{"formula": "SiOCH model surface of methylated a-SiO2 (2.8 Si-CH3/nm², 1.4 OH/nm²)", "case": "reaction O-H* + acetone → O-(acetone·H)*, A = 1.45 nm², P = 10 Pa", "xc": "transition-state theory on HSE06-D3(BJ)//r2SCAN+rVV10", "remark": "r2SCAN+rVV10 missed its lab check on sticking probabilities; one patch of a glass that a learned potential made; the product can fall back, so it assumes a further step that takes 1 s; the slab may have a lower form", "log10 of the net rate per site in s⁻¹, ignoring competing reactions (150 °C)": -13.9, "log10 of the net rate per site in s⁻¹, ignoring competing reactions (250 °C)": -11.5, "log10 of the net rate per site in s⁻¹, ignoring competing reactions (350 °C)": -11.5, "log10 of the net rate per site in s⁻¹, ignoring competing reactions (450 °C)": -11.9}